{"formula": "ordered ScBr0.5Cl1.5", "sg": "C2/m, #12", "xc": "r2SCAN+rVV10", "formation energy [eV/atom]": -2.13}
{"formula": "Mg3Zr12Ti", "sg": "P4/mmm, #123", "xc": "DFT-r2SCAN", "elastic constant (C11) [GPa]": 121, "elastic constant (C12) [GPa]": 68.8, "elastic constant (C13) [GPa]": 63.0, "elastic constant (C33) [GPa]": 122, "elastic constant (C44) [GPa]": 50.3, "elastic constant (C66) [GPa]": 57.6}
{"formula": "CuN4O10", "sg": "P21/m, #11", "xc": "r2SCAN+rVV10", "shear modulus [GPa]": 14.1, "Young's modulus [GPa]": 35.9, "Poisson ratio": 0.27, "density [g/cm³]": 2.69, "hydrostatic bulk modulus [GPa]": 24.4, "universal anisotropy index": 1.1}
{"formula": "NbMnNi14", "sg": "P4/mmm, #123", "xc": "DFT-r2SCAN", "mean Bader charge (Nb) [e]": 1.25, "mean Bader charge (Mn) [e]": 0.74, "mean Bader charge (Ni) [e]": -0.14}